At the DFT (LDA) level, Mg-Ti co-doped h-BN-like GaN (8.33% Mg, 8.33% Ti of cation sites), constrained to be planar (clamped to the wurtzite phase's (0001) plane at -2% biaxial strain, one quasi-random Ga40Mg4Ti4N48 cell) (remark: not checked against measurements) shows a film energy relative to the wurtzite-type film of 572.7 meV per formula unit.